Calculated properties

compound, symmetry, case, method, remark, result
a bilayer of MoSiGeN4 (N-Ge-N-Mo-N-Si-N from the bottom) on MoSiGeN4 (N-Si-N-Mo-N-Ge-N from the bottom) in AbBcBbA AbBcBbA stacking, -, "sites lettered from the bottom, anions in capitals", optB86b-vdW, not checked against measurements, E − E(AbBcBbA BcCaCcB) 61.49 meV per unit cell; interlayer separation measured between the facing planes of atoms 3.386 Å
an extra W atom in hydrogenated amorphous silicon carbonitride (SiCN:H) with 39% H, -, "charge 0, mean over cells' lowest sites", r²SCAN+rVV10 on r²SCAN geometries, not checked against measurements; the glass is a bond-switching model; the glass settled further in some cells, solution energy relative to bulk W 3.43 eV; solution energy with a gas-phase W atom as reference -4.93 eV
"thermal ALD of ZrSi2 on Si-terminated ZrSi2(021) (axes c < a < b) from Zr(CH3)2Cp2, then Si2Cl6, then H2", -, "doses: 10 Pa for 2 s then 100 Pa for 10 s then 100 Pa for 10 s, with 5 s purges", a mean-field microkinetic model on RPBE//rev-vdW-DF2 (worse than guessing on published processes), "this model missed its lab check; the model has no sink for the precursor's carbon, so any that stays limits growth; no growth of ZrSi2; that may be false, as this functional puts deposition too far uphill", net growth per cycle of silicon at a deposition temperature of 100 °C 0.00 atoms/nm²; net growth per cycle of zirconium at a deposition temperature of 100 °C 0.00 atoms/nm²; net growth per cycle of silicon at a deposition temperature of 200 °C 0.00 atoms/nm²; net growth per cycle of zirconium at a deposition temperature of 200 °C 0.00 atoms/nm²; net growth per cycle of silicon at a deposition temperature of 300 °C 0.00 atoms/nm²; net growth per cycle of zirconium at a deposition temperature of 300 °C 0.00 atoms/nm²
bare Al(111), -, "one impact of a neutral 25 eV Ar atom, incident along the normal, aimed at a point 0.1 Å from the highest Al atom, on a line that passes 0.10 Å from Al at the top and 1.54 Å from Al 2.5 Å below the top, slab at 0 K", PBEsol on r²SCAN geometries, "not checked against measurements; one trajectory, not a mean", "ΔE from the pre-impact slab and free projectile to the relaxed slab and everything that left it, at rest 2.66 eV"
AlTa₂C, P6₃/mmc, Au interstitial, PBEsol on r²SCAN geometries, not checked against measurements, solution energy of Au relative to bulk Au 1.19 eV
adsorbate-free Ru(0001), -, "band of the antisymmetric C-H stretch of CH3 bonded to two Ru (one mode per cell) at the reacting site after the step AlMe3 → AlMe2* + Me*, cell area 1.0 nm²", rev-vdW-DF2, such values missed their lab check in r2SCAN+rVV10; the product may have lower forms, ν̃_harm 2958 cm^-1
cubic yttrium sesquioxide, -, "substitutional N impurity at the O site adjacent to a substitutional Si impurity at the Y site, charge +2, C1 symmetry, local vibrational mode: the 3rd highest of 5, mainly a stretch of O-Si", r2SCAN meta-GGA, "its lab check passed, but had no case like this", ²⁸Si→³⁰Si isotope shift of the harmonic frequency for the defect's Si atom -8.2 cm^-1; ¹⁶O → ¹⁸O isotope shift of the harmonic frequency for an O atom 1.68 Å from the defect Si atom -22.5 cm^-1
overall reaction W(CO)₆(g) + (2/3) Si₃H₈(g) = WSi₂(s) + 6 CO(g) + (8/3) H₂(g), -, -, CCSD(T) with measured sublimation enthalpies and rev-vdW-DF2's formation energy of the solid, -, ΔH_rxn(298 K) 1.03 eV
"t-HfO₂ (112) slab in vacuum (P42/nmc, 8 cation layers)", -, "indices for (a, b, c) = (3.6, 3.6, 5.2) Å, 3 NH₃(ads) per 36 Å² on each side", r²SCAN on r²SCAN+rVV10 geometries, "not checked against measurements; the film left that phase as it relaxed, and what it became depends on the search", "surface excess energy per unit area relative to the parent crystal and gaseous NH₃ at 0 K, averaged over both sides 0.000 J/m^2"
HfSiO4, I41/amd, "N on O's site next to N on O's site, charge -1, spin 1/2, about C1 symmetry, nucleus: Hf with 2 N at 2.03 to 2.24 Å and 6 O at 2.15 to 2.36 Å, 2.24 Å from the atom with the most spin", r²SCAN on HSE06 geometries, this charge is never the stable one, Voronoi atomic spin population ρ -0.019 electrons
Langmuir–Hinshelwood step MoCl₅* + Al* → MoCl₄* + AlCl* on the (110) surface of Mo precovered with 14.3 Al per nm², -, surface cell area 1.12 nm², harmonic transition-state theory on rev-vdW-DF2, "this method missed its lab check on clean surfaces' barriers; it may split as it lands; a lower path, on which other bonds change too, may exist; may be too fast, as any rise to the separated fragments isn't counted", "log₁₀(k1/s⁻¹), forward step, per site with θ = 1 for each adsorbed reactant, T = 200 °C 5.2; log₁₀(k1/s⁻¹), forward step, per site with θ = 1 for each adsorbed reactant, T = 300 °C 6.7; log₁₀(k1/s⁻¹), forward step, per site with θ = 1 for each adsorbed reactant, T = 400 °C 7.7"
the reaction CHCHCHCHCCH* → CHCHCH* + CHCCH* on Hf/N-terminated HfN(100), -, -, optB88-vdW//rev-vdW-DF2, not checked against measurements, reaction energy with each species adsorbed separately 0.40 eV
β-Si3N4(10-10) with 4.5 NH2 and 4.5 NH per nm², -, "surface N atom (bonded to 2 H and Si, and to Si of the adsorbate; donating an H bond to N; level with the adsorbate-free surface's top heavy atom; one of 2 alike) beside intact adsorbed SiCl4, coverage 0.76 per nm²", HSE06 ΔSCF on r²SCAN+rVV10 geometries, "its lab check passed, but had no case like this", "EB(N 1s) (adsorbate-free surface E_vac = 0, calibrated to one experimental line) 403.40 eV; EB(N 1s) − EB(substrate N 1s) 2.00 eV"
rock salt AlN with Mg on 8.33% of the cation sites and Sn on 8.33% of the cation sites, -, "stress-free, one quasi-random Al40Mg4Sn4N48 cell", DFT-LDA, the same calculation in r2SCAN+rVV10 missed its lab check, "energy difference from the wurtzite phase, E − E_wurtzite 211.0 meV per formula unit"
uncovered (101̄0) face of ZnO in the wurtzite structure, -, "reaction SiCl3* → SiCl2* + Cl* (further dissociation; following Si2Cl6 → SiCl3* + SiCl3*; the grafted Si is bonded to one O of the surface; SiCl3 = trichlorosilyl), 1.34 nm² surface cell", transition-state theory on RPBE//r²SCAN+rVV10, not checked against measurements, "log k (base 10, s⁻¹), 100 °C 7.3; log k (base 10, s⁻¹), 200 °C 8.4; log k (base 10, s⁻¹), 300 °C 9.1; log k (base 10, s⁻¹), 400 °C 9.6"
GaN (P63mc) with Ti on 6.25% of the Ga sites (2.7×10²¹ cm⁻³), -, "periodic array of neutral dopants, at the undoped r2SCAN lattice, site symmetry m, no spin-orbit coupling", TASK on r²SCAN geometries, "the same calculation in HSE06 missed its lab check; another form is close in energy, and other methods may prefer it; dopant states pin the Fermi level, so the carrier count is an estimate", "increase in the optical gap ΔEg,opt (undoped host, rigid bands, equal electron density) 0.514 eV; optical effective mass of the undoped host in the rigid-band approximation at the same electron concentration 0.275 m_e; unscreened intraband plasma energy ħω_p of the dopant-free host with the Fermi level rigidly shifted to the same electron density 0.908 eV"
the reaction SiH2I2* → SiHI2* + H* on Si-terminated TaSi2(10-12) precovered with 6.5 I per nm², -, 1.53 nm² cell, harmonic transition-state theory on RPBE//rev-vdW-DF2, "the surface itself rearranges; an adsorbed state may be short-lived; it may split as it lands; the barrier may be far too high, as the path may not begin at the reactant's lowest pose; the search may have missed a lower arrangement of the layer; a lower path, on which other bonds change too, may exist; the reactant is unbound in this method, so this means little", log10 of the forward rate constant in s⁻¹ at 200 °C -22.8; log10 of the forward rate constant in s⁻¹ at 300 °C -16.6; log10 of the forward rate constant in s⁻¹ at 400 °C -12.3
amorphous In-Ga-Zn oxide (In:Ga:Zn = 1:4:1), -, "Ga atom (bonded to 5 O; to 4 O without the defect; 2.48 Å from the defect) at an O vacancy holding two H (charge +2; as one H on metal and a hydroxyl; the missing O was bonded to 2 Ga and 1 Zn; nearest metals Ga at 1.8 Å, Ga at 1.9 Å, Zn at 2.6 Å, Ga at 2.9 Å and Ga at 3.7 Å)", r2SCAN meta-GGA, "not checked against measurements; a learned potential made the glass; without the cell's charged background, about 0.2 eV higher per unit of positive charge; with the core hole its sign may differ", initial-state Ga 1s core-level binding energy shift relative to the Ga average in the defect-free film 0.44 eV; defect-induced initial-state shift in the Ga 1s binding energy of the same atom 0.57 eV
amorphous oxide with a metal composition of In:Ga:Zn = 3:1:1, -, "O atom (bonded to 4 In; 3.23 Å from the defect) at an O vacancy with one H 2.9 Å away (charge -1; as H on metal; the missing O was bonded to 2 In, 1 Ga and 1 Zn; the metals nearest to the vacant site are Ga at 1.4 Å, In at 2.0 Å, In at 2.2 Å, Zn at 2.4 Å and Ga at 3.2 Å)", r2SCAN meta-GGA, "not checked against measurements; a learned potential made the glass; the structure isn't a minimum in HSE06; it may ionize in a larger cell; metals trap two of the electrons, and in HSE06 such forms are almost never as stable as charge +1; without the cell's charged background, about 0.2 eV higher per unit of positive charge; with the core hole its sign may differ", initial-state O 1s core-level binding energy shift relative to the O average in the defect-free film -0.34 eV; defect-induced initial-state shift in the O 1s binding energy of the same atom -0.01 eV
the reaction HI* → H* + I* on Al-terminated γ-TiAl(110) precovered with 7.3 I per nm², -, 1.37 nm² cell, RPBE//rev-vdW-DF2, "the surface itself rearranges; the layer rearranges into a lower form than its reference; the layer has a lower arrangement that the search missed; counts from the reactant's rearranged layer; the search may have missed a lower arrangement of the layer; may include a further rebuilding of the surface; the reactant is unbound in this method, so this means little", forward activation barrier from the adsorbed reactant 0.81 eV
amorphous oxide with a metal composition of In:Ga:Zn = 4:1:1, -, "Ga atom (bonded to 4 O; 2.38 Å from the defect) at interstitial H (charge -1; as a hydroxyl; nearest metals Ga at 2.4 Å, In at 2.7 Å, In at 2.7 Å, In at 2.9 Å and In at 3.1 Å)", LAK on r²SCAN geometries, "such values missed their lab check; a learned potential made the glass; metals trap two of the electrons, and in HSE06 such forms are almost never as stable as charge +1; includes a lasting rearrangement of the glass", ⁷¹Ga quadrupole coupling constant (C_Q) 14.8 MHz
hexagonal gallium mononitride, -, "substitutional Fe impurity at the Ga site adjacent to a F interstitial, charge -1, spin 5/2, about Cs symmetry, nucleus: Ga with 4 N at 1.90 to 1.96 Å, 3.2 Å from the atom with the most spin, mean of 2 alike", HSE06 hybrid DFT, the isotropic part lacks core polarization, isotropic hf interaction constant a of ⁶⁹Ga 4.21 MHz; dipolar hyperfine coupling T(⁶⁹Ga) (A∥ = A_iso + 2T) 0.76 MHz
HCl-mediated Sc–O bond scission in the Sc₂O₃ model cluster ScCl₂(H₂O)-OSc(OH)₂(H₂O) in water, -, "pathway via initial coordination of the entering group to the metal, an alternative to the lowest one located, 3 additional explicit waters, preassembled etchant at 1 mol/L", r²SCAN-D4/SMD//B3LYP-D4, "this method missed its lab check; the metal has fewer neighbors than in many solids, so may react far more easily than its film; the metal may hold too few waters; ωB97M-V's barriers on metals are below measured ones; forms with a further bridge, which can be much lower, were left out", "overall free-energy barrier ΔG‡ (25 °C, largest climb from the reactants or any earlier minimum) 51.5 kJ/mol"
the aqueous cleavage of the Sn-O bond of Sn(OH)3-OSn(OH)3 (a cluster model of SnO2) by HF2⁻, -, "4 further explicit waters, etchant at 1 mol/L, a path on which the metal first binds the new group", ωB97M-V/C-PCM//B3LYP-D4, "this method missed its lab check; includes the metal's uptake of water; the metal may hold too few waters; forms with a further bridge, which can be much lower, were left out", "G_rel of the reactant complex (RC) at 25 °C, with the infinitely separated reactants set to zero -114.1 kJ/mol; first transition-state free energy with respect to infinitely separated reactants (tin–fluorine bond formation and hydrogen transfer, 25 °C) -92.6 kJ/mol; Gibbs free energy of the first intermediate (bond intact, new non-water ligand on the metal) relative to the separated reactants at 25 °C -156.4 kJ/mol; ΔG(TS2, Sn–F formation + H transfer) vs. separated reactants at 25 °C -121.2 kJ/mol; Gibbs free energy of the second intermediate (bond intact, new non-water ligand on the metal) relative to the separated reactants at 25 °C -176.0 kJ/mol; free energy of the third transition state (Sn-O bond breaking) with respect to the isolated reactants at 25 °C -126.2 kJ/mol"
wurtzite ZnS with Cd on 25% of the cation sites, -, "stress-free, one quasi-random Zn36Cd12S48 cell", r²SCAN+rVV10, -, average bond length of Zn 2.335 Å
gas-phase dissociative ionization e⁻ + P(NEtMe)2(OH) → P(NEtMe)2 + OH⁺ + 2 e⁻, -, -, PBE0-D3(BJ)//ωB97X-D3(BJ), not checked against measurements, thermodynamic threshold energy at 0 K 16.95 eV
"(Sr, Hf) co-substituted perovskite BaTiO₃ (4 Sr on Ba sites and 4 Hf on Ti sites per 8 formula units)", -, "one quasi-random structure, cell and atomic positions fully optimized", r²SCAN+rVV10, not checked against measurements, E_form from 0.5 perovskite-type BaTiO₃ and 0.5 perovskite-type SrHfO₃ 39.0 meV per formula unit
aqueous-phase Si-O bond breaking of the silylated oxide or low-k film cluster model Si(C₂H₅)(CH₃)₂-OSiH₃ by HF and H₃O⁺ together, -, "with 3 extra waters treated explicitly, 1 mol L⁻¹ preassembled etchant, direct pathway involving no adduct", ωB97M-V/SMD//B3LYP-D4, this method missed its lab check, "G_rel of the reactant complex (RC) at 25 °C, with the infinitely separated reactants set to zero 28.0 kJ/mol; free-energy barrier from the separated reactants at 25 °C for forming Si–F and breaking Si–O with 3 H transfers 79.4 kJ/mol; Gibbs free energy change from the separated reactants to the product complex at 25 °C 8.4 kJ/mol"
monoclinic HfO2(010) between Mo(110) electrodes, -, added Al atom (bonded to 1 O at 1.93 Å and 8 Mo at 2.71 to 3.14 Å; in the electrode's outer plane) at Al on Mo's site (in the electrode's outer plane) in a stack, r2SCAN meta-GGA, one small model of the interface, Bader partial charge q of aluminum (ground state) 1.15 e
m-zirconium(IV) oxide, -, "substitutional Ca impurity at the Zr site adjacent to a substitutional Ti impurity at the Zr site, charge -1, spin 1/2, about C1 symmetry, nucleus: O with 3 Zr at 2.05 to 2.18 Å, 2.76 Å from the atom with the most spin", HSE06 hybrid DFT, this charge is never the stable one, isotropic ¹⁷O hyperfine constant A_iso -2.55 MHz; anisotropic part b of the ¹⁷O hyperfine interaction (A∥ = a_iso + 2b) -2.97 MHz; ¹⁷O nuclear quadrupole coupling e²Qq/h -0.64 MHz; quadrupolar asymmetry parameter ηQ 0.63; Voronoi atomic spin population ρ 0.016 electrons; integrated p spin density inside the atomic PAW sphere 0.014 electrons
entrance complex for the TiBr₃ + GeH₃Br abstraction channel of the gas-phase TiBr₄ + GeH₃ reaction, -, 2S+1 = 2, ωB97X-D3(BJ), -, entropy relative to the separated reactants at 298 K and 1 bar -100.2 J/(mol K); sum of Hirshfeld atomic charges Σq over the fragment from reactant 1 0.02 e; Nα − Nβ on the first reactant fragment 0.03
F-decorated V_O near the interface between the (100) face of orthorhombic Hf₀.₅Zr₀.₅O₂ and amorphous SiO₂, -, "orthorhombic Hf₀.₅Zr₀.₅O₂ side, distance to interface 1 = 1.8 Å", r2SCAN meta-GGA, one site in one model; the defect moves or rebonds away from this site; not checked against measurements, binding energy (positive if bound) relative to interstitial F 3.5 Å into the orthorhombic Hf0.5Zr0.5O2 (Fermi level at the VBM of orthorhombic Hf0.5Zr0.5O2) 1.41 eV; binding energy (positive if bound) relative to interstitial F 3.5 Å into the orthorhombic Hf0.5Zr0.5O2 (Fermi level at mid-gap of orthorhombic Hf0.5Zr0.5O2) 1.41 eV